When cubic ordered K0.25Na0.75I (Pm-3m, No. 221) is calculated with PBEsol, the signed birefringence (n_ε − n_ω) is 0.000.
We ran r2SCAN on orthorhombic WTiN (Pmn21, No. 31) (remark: without LO-TO splitting) and found that its highest optical phonon frequency at Γ is 615 1/cm.